Ta$_{3}$W$_{5}$(110) surface (P4/mmm), 6.8 Å thick film by HISS => average DOS within approximately ±0.2 eV of the Fermi level 0.718 states/eV per atom
C$_{5}$Nb$_{4}$W$_{2}$ (C2), substitutional vanadium on the tungsten site, 25% V-doped by DFT (r2SCAN) => average DOS within approximately ±0.4 eV of the Fermi level 0.390 states/eV per atom
NbTi, (110) surface slab, thickness ~14 Å, Ta replacing the outermost Nb atoms by hybrid DFT (HSE06) => average DOS within approximately ±0.2 eV of the Fermi level 1.333 states/eV per atom
lanthanum orthotantalate (Cmc2$_{1}$), substitutional platinum on the tantalum site, 1 out of 4 by DFT (r2SCAN) => total spin moment m$_{s}$ of the cell 1 μ_B, max. atomic spin moment m$_{s}$ 0.321 μ_B
YbPt2B (P6222), neutral B vacancy, 36-atom cell, from the pure elements by DFT (PBEsol) => formation energy 1.8 eV
uranium trialuminide(111) surface (Pm$\bar{3}$m), 12.2 Å thick film by DFT-LDA (remark: not the ground state; doubtful) => average DOS within approximately ±0.2 eV of the Fermi level 1.932 states/eV per atom, spin polarization near the Fermi level 44.99 %
AlAu$_{2}$(001) surface (Pnma), 4.4 Å thick film by MS-B86bl (remark: doubtful) => average DOS within approximately ±0.2 eV of the Fermi level 0.510 states/eV per atom
BeCdO$_{2}$(110) surface (I$\bar{4}$2d), 4.9 Å thick film by hybrid DFT (HSE06) => calculated energy gap 3.3 eV
AsMnO$_{8}$Y$_{2}$ (I$\bar{4}$m2), neutral vacant oxygen site (next to 1 As), supercell size: 36 atoms by hybrid DFT (HSE06) => average outward movement of the atoms coordinating the defect site -0.227 Å, maximum host-atom displacement 0.279 Å
Cu$_{3}$Ni$_{2}$Sc$_{3}$ (P$\bar{6}$2m) by DFT (r2SCAN) => lattice parameter a 6.472 Å, c 3.431 Å, calculated density 5.910 g cm⁻³, nearest-neighbor distance averaged over all atoms 2.584 Å, mean separation ⟨d⟩ between nickel and its 9 closest neighbors 2.600 Å
O$_{4}$TaV(010) surface (P2$_{1}$/c), 9.4 Å thick film by DFT (PBEsol) => specific surface energy 1.2 J/m²
Cd$_{7}$MgSSe$_{7}$ (P3m1), substitutional gallium on the cadmium site (site 6 of 7), 1 out of 21 by DFT (r2SCAN) => calculated largest energy gap near the Fermi level 0.927 eV, calculated energy of the lowest unoccupied state relative to the highest occupied state 0.000 eV
In$_{4}$La$_{3}$Mg$_{2}$(110) surface (C2/m), 9.0 Å thick film by DFT (r2SCAN) => average DOS within approximately ±0.2 eV of the Fermi level 0.570 states/eV per atom
IrPd$_{2}$Te$_{6}$ (P$\bar{3}$1m), neutral vacant tellurium site, 27-atom supercell, elemental reference states by DFT (r2SCAN) => formation energy 1.8 eV
galena (lead sulphide), substitutional scandium on the lead site, 1 out of 27 by r2SCAN+rVV10+SOC => calculated largest energy gap near the Fermi level 0.282 eV, calculated energy of the lowest unoccupied state relative to the highest occupied state 0.000 eV [lab value: undoped PbS (cubic, Fm-3m): band gap 0.41 eV (298 K)]
Co2Si (Pnma), (110) surface, 4.4 Å film by DFT (PBEsol) => work function Φ 4.8 eV
MnRh$_{2}$Sc (P4/mmm), substitutional zirconium on the scandium site, 1 out of 8 by DFT (PBEsol) => average DOS within approximately ±0.4 eV of the Fermi level 0.495 states/eV per atom, spin polarization near the Fermi level 42.01 %, total spin moment m$_{s}$ of the cell 34.94 μ_B, max. atomic spin moment m$_{s}$ 3.714 μ_B
HfPtSe$_{8}$Sn$_{2}$ (Cm), two-dimensional (2D) nanosheet, 2-layer-thick film by HLE17 => electron affinity (EA) 6.3 eV
Ag$_{2}$Ni$_{3}$Rh (P1) by DFT (PBEsol) => atomic volume 13 Å³ per atom
GeNi$_{2}$SiTi$_{2}$(010) surface (Pmc2$_{1}$), 21.1 Å thick film by hybrid DFT (HSE06) (remark: doubtful: it includes the strain energy of another functional's geometry) => specific surface energy 2.6 J/m²
fergusonite lanthanum orthoniobate, substitutional palladium on the niobium site, 1 out of 4 by DFT (r2SCAN) => total spin moment m$_{s}$ of the cell 1 μ_B, max. atomic spin moment m$_{s}$ 0.312 μ_B
GeIrLa (P6$_{3}$/mmc) by OFR2 => average DOS within approximately ±0.4 eV of the Fermi level 0.804 states/eV per atom
FeIr$_{5}$ (P4/mmm), substitutional nickel on the iron site, 1 out of 8 by DFT (r2SCAN) (remark: doubtful) => average DOS within approximately ±0.4 eV of the Fermi level 0.843 states/eV per atom, spin polarization near the Fermi level 1.95 %, total spin moment m$_{s}$ of the cell 4.35 μ_B, max. atomic spin moment m$_{s}$ 3.090 μ_B
CuV$_{3}$ (Cmmm) by DFT (PBEsol) => average DOS within approximately ±0.2 eV of the Fermi level 0.910 states/eV per atom, average v$_{F}$ 3.272 10⁵ m/s, G$_{H}$ 58.14 GPa, Hill-averaged Young's modulus 158.2 GPa, Poisson's ratio (Hill) 0.360, longitudinal acoustic velocity (polycrystalline average) 6.090 km s⁻¹